Simulation summary

Si₅Ge₃ [P1, no. 1] was studied in TPSS (remark: doubtful: it includes the strain energy of another functional's geometry), where its enthalpy of mixing ΔH_mix with respect to pure Ia3̄ silicon and Ia3̄ germanium equals 29.34 meV/atom.